{"formula": "am-InGaZnO4", "case": "O atom (bonded to 1 In, 1 Ga and 1 Zn; 2.65 Å from the defect) at an O vacancy holding two H (charge +2; as one H on metal and a hydroxyl; the missing O was bonded to 2 Ga and 1 Zn; nearest metals Ga at 2.0 Å, Zn at 2.1 Å, Ga at 2.5 Å, Ga at 3.1 Å and In at 3.4 Å)", "xc": "r2SCAN", "remark": "not checked against measurements; a learned potential made the glass; without the cell's charged background, about 0.2 eV higher per unit of positive charge; with the core hole its sign may differ", "O 1s BE shift (initial state only) vs. mean O BE of the defect-free film [eV]": 0.27, "defect-induced initial-state shift in the O 1s binding energy of the same atom [eV]": 0.41}
{"formula": "Mo", "sg": "Im-3m", "case": "(112) coherent twin boundary, 3% out-of-plane compression, with work against the resulting constant stress counted in the energy", "xc": "r2SCAN", "remark": "not checked against measurements", "fault energy per unit area [mJ/m²]": 732}
{"formula": "amorphous HfO2 film with TiN(001) top and bottom electrodes", "case": "N atom (bonded to 5 Ti at 2.12 to 2.23 Å and 1 Hf at 2.16 Å; 2.9 Å from the defect's centre; in the electrode's outer plane) at an N vacancy (in the electrode's outer plane) in a stack", "xc": "PBEsol ΔSCF on r2SCAN geometries", "remark": "atoms' shifts narrowly missed their lab check; one small model of the interface; the stack has a lower, rebuilt form", "N 1s binding energy shift with respect to the same atom without the defect [eV]": 0.20, "initial-state component of the N 1s CLS vs. the same atom in the defect-free cell [eV]": 0.16, "final-state (screening) contribution to the N 1s binding energy shift relative to the same atom in the defect-free structure [eV]": 0.04}
{"formula": "interstitial H in a stack with an a-HfO2 dielectric and Pt(111) top and bottom electrodes", "case": "d = 1.9 Å from the electrode's outermost plane, interface 1, 9.9×10¹³ cm^-2", "xc": "HSE06", "remark": "one site in one model; run without spin", "Bader electron transfer from the defect to the electrode": 0.47, "Bader charge of the H atom [e]": 0.57}
{"formula": "gaseous c-Si6H12", "case": "name: cyclohexasilane", "xc": "binary-encounter-Bethe (BEB) theory on Hartree-Fock orbitals with an ωB97M-V threshold", "remark": "not checked against measurements", "rate coefficient for ionization by electron impact (Maxwell–Boltzmann distribution, k_BT_e = 2 eV) [m³/s]": 7.5e-16, "rate coefficient for ionization by electron impact (Maxwell–Boltzmann distribution, k_BT_e = 3 eV) [m³/s]": 6.2e-15, "rate coefficient for ionization by electron impact (Maxwell–Boltzmann distribution, k_BT_e = 5 eV) [m³/s]": 4e-14, "rate coefficient for ionization by electron impact (Maxwell–Boltzmann distribution, k_BT_e = 10 eV) [m³/s]": 1.9e-13}
{"formula": "Si", "sg": "Fd-3m", "case": "cleavage along a (111) plane doped with Sb at Si sites, antimony sheet concentration 1.95/nm², equivalent to 1 in every 4 primitive planar cells, neutral supercell, split at an interlayer distance of 2.36 Å", "xc": "r2SCAN", "largest local moment μ_max for a cleavage gap opened by 0.9 Å without relaxation [μB]": 0.11, "largest local moment μ_max for a cleavage gap opened by 1.4 Å without relaxation [μB]": 0.19, "largest local moment μ_max for a cleavage gap opened by 2.2 Å without relaxation [μB]": 0.25, "max. atomic magnetic moment (rigid cleavage, fully separated) [μB]": 0.26}
{"formula": "monoclinic P21/c ZrO2 with 6.25% cation-site Al doping and 1.56% of O sites vacant for charge compensation", "case": "+3% biaxial strain relative to the polar phase's (001) plane, lowest-energy orientation for this phase, one Zr30Al2O63 SQS cell", "xc": "r2SCAN+rVV10", "remark": "not checked against measurements", "minimum pseudocubic lattice parameter [Å]": 5.102, "middle pseudocubic lattice parameter [Å]": 5.195, "longest pseudocubic lattice parameter [Å]": 5.414}
{"formula": "ionizing electron–Ru(CO)2 collision in the gas phase that yields the Ru(CO) cation, a neutral CO fragment and 2 free electrons", "xc": "r2SCAN-D4//ωB97X-D3(BJ)", "remark": "not checked against measurements", "Eth (thermochemical, 0 K) [eV]": 9.86}
{"formula": "AlMe3 adsorbed on bare monoclinic HfO2(001)", "case": "coverage 0.95 per nm², intact", "xc": "HSE06-D3//r2SCAN+rVV10", "remark": "not checked against measurements; counts from the monomer, though the vapour can be largely dimers; the surface is metastable, as it has a lower form; at best metastable, as a reacted form is lower in r2SCAN+rVV10", "binding energy to the surface (negative if bound) [eV]": -2.51}
{"formula": "amorphous In-Ga-Zn-O (In:Ga:Zn = 1:3:6)", "case": "O atom (bonded to 4 Zn; 3.30 Å from the defect) at an O vacancy (charge +2; the missing O was bonded to 1 Ga and 3 Zn; nearest metals Ga at 2.1 Å, Zn at 2.4 Å, Zn at 2.4 Å, Zn at 2.6 Å and Zn at 2.9 Å)", "xc": "HSE06 on r2SCAN geometries", "remark": "such values missed their lab check; a learned potential made the glass; includes a lasting rearrangement of the glass", "¹⁷O QCC (C_Q) [MHz]": 1.20}
{"formula": "bond cleavage in Mo(CO)5* yielding Mo(CO)4* and CO* on a hexagonal MoSi2(10-11) surface terminated by Si atoms", "xc": "harmonic transition-state theory on RPBE//rev-vdW-DF2", "remark": "the surface itself rearranges", "lg(k_fwd/s⁻¹) at 200 °C": 10.9, "lg(k_fwd/s⁻¹) at 300 °C": 11.3, "lg(k_fwd/s⁻¹) at 400 °C": 11.6}
{"formula": "gas-phase dissociative ionization e⁻ + AlH2(NMe3) → AlH2⁺ + NMe3 + 2 e⁻", "xc": "ωB97M-V//ωB97X-D3(BJ)", "remark": "not checked against measurements", "Eth (thermochemical, 0 K) [eV]": 8.10}
{"formula": "*CCCC(CF2)O → *CCCC(CF)O + *F on theta-CuAl2(001) (Al-terminated)", "xc": "harmonic transition-state theory on rev-vdW-DF2", "remark": "this method missed its lab check on barriers; the surface itself rearranges", "common logarithm of the rate constant of the back reaction in s⁻¹ per site, at 300 °C and unit coverages": -4.7}
{"formula": "gas-phase oxidative addition of NH3 to IrCl(CO)2 to form IrH(NH2)Cl(CO)2", "xc": "CCSD(T)//ωB97X-D3(BJ)", "remark": "the same calculation in ωB97M-V missed its lab check on activation energies; its basis overbinds saddles with such heavy atoms, so the barrier is probably too low", "ΔH‡(298 K) relative to separated reactants on the singlet surface [kJ mol⁻¹]": 10.2}
{"formula": "amorphous organosilicate dielectric (SiCOH) averaging 0.33 methyl groups per silicon atom (simulated as Si30C10O55H30)", "case": "one N2 molecule, energetically preferred site in one glass model, centered 3.24 Å from the nearest atom of the unperturbed network, closest approach N–H at 2.99 Å", "xc": "PBE0-D3(BJ) on r2SCAN+rVV10 geometries", "remark": "not checked against measurements; the glass is a bond-switching model", "binding energy of the dissolved species in the host (free gas as zero, negative if bound) [eV]": -0.29}
{"formula": "polar orthorhombic (Pca21) ZrO2 with La on 6.25% of the cation sites, Gd on 6.25% of the cation sites and compensating vacancies on 3.12% of the O sites", "case": "stress-free, one quasi-random Zr28La2Gd2O62 cell", "xc": "r2SCAN+rVV10", "remark": "the polar phase is strongly distorted", "mean Bader net atomic charge on lanthanum [e]": 2.14, "mean Bader net atomic charge on zirconium [e]": 2.68, "mean Bader net atomic charge on gadolinium [e]": 2.21, "mean Bader net atomic charge on oxygen [e]": -1.35}